Simulation summary

clean distorted cubic-phase TaN(100), reaction Ru(C6H6)(chd) → C12H13Ru* + H* (by C-H scission, on the surface's metal atoms; Ru(C6H6)(chd) = (benzene)(1,3-cyclohexadiene)ruthenium), supercell area 1.54 nm², p_gas = 10 Pa by transition-state theory on optB88-vdW//r2SCAN+rVV10 (remark: r2SCAN+rVV10 missed its lab check on sticking probabilities; a higher saddle may lie on the way; a lower path may exist; a structure isn't fully relaxed; crowded by its periodic images; its electronic state is in doubt; the adsorbed molecule has a nearly broken bond; the ideal slab's distortion is peculiar to this cell) → Arrhenius activation energy of the reaction from the adsorbed state (250 °C) 1.42 eV, log10 of the rate constant of the reaction from the adsorbed state in s⁻¹ (250 °C) 1.4
amorphous SiO2 with 4.1 OH/nm², reaction Si(OH)(OtBu)3 → C12H27O4Si* + H* (by O-H scission; Si(OH)(OtBu)3 = tris(tert-butoxy)(hydroxy)silane) at a full inhibitor layer of (dimethylamino)trimethylsilane (bound by SiMe3(NMe2) + H* → SiC3H9* + C2H7N; 2.8 per nm²), less one molecule per cell,, supercell area 1.45 nm², p_gas = 10 Pa by transition-state theory on rev-vdW-DF2//r2SCAN+rVV10 (remark: not checked against measurements; one patch of a glass that a learned potential made; the slab has a lower form; with estimated vibrations) → log10 of the net rate per site in s⁻¹, ignoring competing reactions (150 °C) -14.9, log10 of the net rate per site in s⁻¹, ignoring competing reactions (250 °C) -12.8, log10 of the net rate per site in s⁻¹, ignoring competing reactions (350 °C) -12.0
HfO2(-111) (monoclinic, hydroxylated, terminal OH 2.3/nm², bridging OH 2.3/nm²), reaction C4H9S* + H* → BuSH at a full inhibitor layer of butanethiol (bound by BuSH + OH* → C4H9S* + H2O; 3.8 per nm²), 1.31 nm² supercell by transition-state theory on rev-vdW-DF2//r2SCAN+rVV10 (remark: r2SCAN+rVV10 missed its lab check on layers' densities and losses) → Arrhenius activation energy of desorption of the gaseous product (250 °C) 1.04 eV, log10 of the rate constant of desorption of the gaseous product in s⁻¹ (250 °C) 8.0
bare Ru(0001), tetrakis(dimethylamido)hafnium adsorbed on a full inhibitor layer of benzenethiol (bound by PhSH → C6H5S* + ½ H2; 1.9 per nm²), less one molecule per cell,, 1.57 nm² cell by transition-state theory on rev-vdW-DF2//r2SCAN+rVV10 (remark: not checked against measurements; the inhibitors move aside, over an unknown barrier; with estimated vibrations) → Arrhenius activation energy of molecular desorption (250 °C) 2.23 eV, log10 of the rate constant of molecular desorption in s⁻¹ (150 °C) -3.0, log10 of the rate constant of molecular desorption in s⁻¹ (250 °C) 2.1, log10 of the rate constant of molecular desorption in s⁻¹ (350 °C) 5.5
amorphous Al2O3 with 7.2 OH per nm², MoCl5 adsorbed on a full inhibitor layer of (dimethylamino)dimethyl(3,3,3-trifluoropropyl)silane (bound by SiMe2(C2H4CF3)(NMe2) + H* → SiC5H10F3* + C2H7N; 1.8 per nm²), 1.11 nm² cell, gas at 10 Pa by transition-state theory on HSE06-D3(BJ)//r2SCAN+rVV10 (remark: not checked against measurements; one patch of a glass that a learned potential made; the slab has a lower form; with estimated vibrations) → log10 of the equilibrium fractional coverage by the intact molecule, ignoring reactions (400 °C) -9.0
pristine W(110), reaction [C5H14NSi]* + Y(MeCp)3 → MeCp* + [C5H14NSi]Y(MeCp)2* (Y(MeCp)3 = tris(methylcyclopentadienyl)yttrium) at a full inhibitor layer of (dimethylamino)trimethylsilane (bound by SiMe3(NMe2) → SiC5H14N* + ½ H2; 2.0 per nm²), 1.48 nm² supercell by r2SCAN+rVV10 (remark: not checked against measurements) → reaction energy (from the separated reactants to the adsorbed products) 0.41 eV
pristine Cu(111), tris(acetylacetonato)ruthenium adsorbed, 1.48 nm² supercell by r2SCAN+rVV10 (remark: a lower, reacted state exists) → molecular adsorption energy (negative if bound) -1.18 eV
amorphous MoO3 with 4.1 OH per nm² (a model of molybdenum's native oxide), carrying the product of O-H* + MoF6 → O-MoF5* + HF, H2 adsorbed, 1.46 nm² cell by optB88-vdW//r2SCAN+rVV10 (remark: not checked against measurements; one patch of a glass that a learned potential made; the precursor's own reaction is doubtful) → molecular adsorption energy (negative if bound) -0.11 eV
TiN(111), with a full layer of O in the places of the next N, and H on one O in three, bis(ethylcyclopentadienyl)ruthenium adsorbed on a full inhibitor layer of 3-hexyne (bound by hexyne + H* → C6H11*; 3.1 per nm²), less one molecule per cell,, 1.62 nm² cell by rev-vdW-DF2//r2SCAN+rVV10 (remark: not checked against measurements) → molecular adsorption energy (negative if bound) -0.50 eV
β-Mo2N-type W2N(001), tetragonal, bare, reaction Hf(NMe2)4 → C8H23HfN4* + H* (by C-H scission, on the surface's metal atoms; Hf(NMe2)4 = tetrakis(dimethylamido)hafnium), 1.46 nm² supercell by r2SCAN+rVV10 (remark: not checked against measurements; its electronic state is in doubt; the slab has a lower form) → reaction energy (from the separated reactants to the adsorbed products, with the surface annealed) -5.72 eV
Si0.5Ge0.5(100) with OH on the Si end and H on the Ge end of each dimer, placed on alternate sides of the row, HfCl4 adsorbed, 1.22 nm² supercell by transition-state theory on ωB97M-V//r2SCAN+rVV10 (remark: not checked against measurements; one random arrangement of the alloy) → Arrhenius activation energy of molecular desorption (250 °C) 1.24 eV, log10 of the rate constant of molecular desorption in s⁻¹ (150 °C) 2.3, log10 of the rate constant of molecular desorption in s⁻¹ (250 °C) 5.2, log10 of the rate constant of molecular desorption in s⁻¹ (350 °C) 7.1, log10 of the rate constant of molecular desorption in s⁻¹ (450 °C) 8.4
pristine Co(0001), reaction Ru(cymene)(chd) → Ru(cymene)* + chd* (Ru(cymene)(chd) = (1,3-cyclohexadiene)(p-cymene)ruthenium), 1.47 nm² supercell by optB88-vdW//r2SCAN+rVV10 (remark: r2SCAN+rVV10 missed its lab check on barriers; a lower, reacted state exists) → activation barrier (from the adsorbed state) 0.89 eV
hydroxylated (0001) surface of hexagonal La2O3 with 10.0 OH groups per nm², reaction O-H* + HfCl4 → O-HfCl3* + HCl at a full inhibitor layer of butanethiol (bound by BuSH + OH* → C4H9S* + H2O; 5.8 per nm²), 1.20 nm² supercell by optB88-vdW//r2SCAN+rVV10 (remark: not checked against measurements; a higher saddle may lie on the way; from a constrained structure, not a true saddle; other bonds change too; the slab has a lower form; the surface has many forms, and lower ones may exist) → transition-state energy (relative to the separated reactants) 1.82 eV, activation barrier (from the adsorbed state) 2.29 eV, shift of the transition-state energy by the inhibitor (inhibited less uninhibited surface, each at its best site) 4.13 eV
OH/H-terminated Si(100)-(2×1) (one of each per dimer, all OH on the same side of the dimer row), reaction Ru(tmm)(CO)3 → Ru(tmm)(CO)2* + CO (Ru(tmm)(CO)3 = tricarbonyl(trimethylenemethane)ruthenium), supercell area 1.18 nm², p_gas = 10 Pa by transition-state theory on rev-vdW-DF2//r2SCAN+rVV10 (remark: this method missed its lab check on sticking probabilities) → log10 of the net rate per site in s⁻¹, ignoring competing reactions (150 °C) -15.0, log10 of the net rate per site in s⁻¹, ignoring competing reactions (250 °C) -12.2, log10 of the net rate per site in s⁻¹, ignoring competing reactions (350 °C) -10.3, log10 of the net rate per site in s⁻¹, ignoring competing reactions (450 °C) -8.9
hydroxylated m-ZrO2(-111) surface (4.5 bridging OH/nm²), reaction [C4H10O3P]H* + Ru(EtCp)2 → [C4H10O3P]Ru(EtCp)* + EtCpH (Ru(EtCp)2 = bis(ethylcyclopentadienyl)ruthenium) at a full inhibitor layer of butylphosphonic acid (bound by BuPO3H2 + OH* → PC4H10O3* + H2O; 4.5 per nm²), less one molecule per cell,, supercell area 1.33 nm², p_gas = 10 Pa by transition-state theory on optB88-vdW//r2SCAN+rVV10 (remark: not checked against measurements; the reference layer relaxed to a lower form; with estimated vibrations) → log10 of the rate constant of desorption of the gaseous product in s⁻¹ (250 °C) 7.5
OH-terminated wz-CoO(0001), 5.7 bridge-bonded OH per nm², a model for cobalt's native oxide, reaction O-H* + Ru(cymene)(chd) → O-Ru(cymene)(chd·H)* (Ru(cymene)(chd) = (1,3-cyclohexadiene)(p-cymene)ruthenium), 1.40 nm² supercell by HSE06-D3(BJ)//r2SCAN+rVV10 (remark: r2SCAN+rVV10 missed its lab check on barriers; a lower path may exist) → activation barrier (from the adsorbed state) 1.63 eV, transition-state energy (relative to the separated reactants) 0.41 eV
amorphous Si3N4 with 4.3 NH2 and 4.3 NH per nm², (cyclopentadienyl)tris(dimethylamido)hafnium adsorbed on a full inhibitor layer of octylphosphonic acid (bound by OctPO3H2 + NH2* → PC8H18O3* + NH3; 4.3 per nm²), 1.16 nm² cell, gas at 10 Pa by transition-state theory on ωB97M-V//r2SCAN+rVV10 (remark: not checked against measurements; one patch of a glass that a learned potential made; the slab has a lower form; with estimated vibrations) → log10 of the equilibrium fractional coverage by the intact molecule, ignoring reactions (250 °C) -9.3
amorphous InGaZnO4 with 6.9 OH/nm², reaction O-H* + MoF6 → O-MoF5* + HF (with that O pulled off the surface in the product's settled form), supercell area 1.16 nm², p_gas = 10 Pa by transition-state theory on optB88-vdW//r2SCAN+rVV10 (remark: r2SCAN+rVV10 missed its lab check on sticking probabilities; a lower, reacted state exists; includes a rearrangement of the surface; one patch of a glass that a learned potential made; other bonds change too; the slab has a lower form; with estimated vibrations) → log10 of the net rate per site in s⁻¹, ignoring competing reactions (150 °C) 1.9, log10 of the net rate per site in s⁻¹, ignoring competing reactions (250 °C) 3.9, log10 of the net rate per site in s⁻¹, ignoring competing reactions (350 °C) 4.2, log10 of the net rate per site in s⁻¹, ignoring competing reactions (450 °C) 4.1
AlN(0001), with NH2 on three in four of the top Al atoms and NH3 on the rest, carrying the product of Ru(PhEt)(Et-chd) → Ru(PhEt)* + Et-chd, reaction Ru(PhEt)* + H2 → Ru(H2)* + PhEt (with the co-reactant's H-H bond parted), supercell area 1.00 nm², p_gas = 10 Pa by transition-state theory on r2SCAN+rVV10 (remark: not checked against measurements; a higher saddle may lie on the way; a lower path may exist; includes a rearrangement of the surface; the polar slab has an unscreened field; the precursor's own reaction is doubtful) → Arrhenius activation energy of the reaction from the adsorbed state (250 °C) 0.93 eV, log10 of the prefactor of the reaction from the adsorbed state in s⁻¹ (250 °C) 11.5, log10 of the rate constant of the reaction from the adsorbed state in s⁻¹ (250 °C) 2.5